Simulation summary

Task: estimate the r²SCAN molecular dynamics result for one impact of a neutral 50 eV Ar atom on Si(111)–CH3 (vertical incidence, aimed 0.1 Å from the highest Si, line passing 0.96 Å from an H at z = +2.3 Å and 0.99 Å from an H at z = +2.3 Å (z up from the top), slab 0 K) (remark: not checked against measurements; a longer run might end differently; one trajectory, not a mean).
Answer: relaxed depth of the Ar that stays (below the host's highest atom, negative above it) -3.5 Å, distance from the Ar that stays to the nearest H atom (after relaxing) 2.87 Å, number of the slab's bonds left broken (between the atoms that remain, after relaxing) 10 and number of new bonds in the slab (between the atoms that remain, after relaxing) 12